First-principles data

PbMnCl6 (Pmma) | rVV10 | E_form -0.95 eV/atom
zinc-blende AlAs (F-43m), +1.5% biaxial strain in the (001) plane | GGA-PBEsol | strain-induced change in total energy 3.285 meV per atom | direction-averaged in-plane stress σip (positive for tension) 1.532 GPa
Al₂GaSb₃ (P3m1, No. 156), [0001] axis strained uniaxially by -2.4% | DFT-LDA (remark: doubtful: the gap is so narrow that the bands may be crossed or inverted) | calculated band-gap energy 0.09 eV
GeTa (P6₃/mmc, No. 194) | GGA-PBE | lowest Γ-point phonon frequency excluding acoustic modes (imaginary reported as negative) 31.10 cm^-1